We ran DFT (PBE) on rhombohedral ordered Ge0.75Si0.25 (R3m, no. 160) (-3% biaxial strain in the (10-10) plane, other dimensions held) and found that its calculated energy gap is 0.27 eV.
When rhombohedral GaFe3O6 (R3, no. 146) (-1% biaxial strain in the (0001) plane) is calculated with DFT (PBE), the largest on-site spin moment is 3.758 Bohr magnetons, the strain energy is 2.530 meV per atom and the mean biaxial stress (tension positive) is -3.598 GPa.